DFT results

Within hybrid DFT (HSE06), carbon incorporated on the oxygen sublattice (C_O) in alpha-Al₂O₃ in R3̄c (charge 0, spin 1, about C2 symmetry, nucleus: Al with 5 O at 1.83 to 2.06 Å and 1 C at 2.09 Å, 2.09 Å from the atom with the most spin, mean of 2 alike) (remark: the isotropic part lacks core polarization) is found to have a smallest-magnitude principal value of the ²⁷Al hyperfine tensor of 31.3 MHz, a ²⁷Al principal hyperfine constant Aii (middle in magnitude) of 31.5 MHz and a principal ²⁷Al hyperfine coupling of largest magnitude of 50.6 MHz.